[hybrid DFT (HSE06)] hexagonal Ba₄Y₃AgAl₄O₁₅ in #186: calculated band gap = 4.66 eV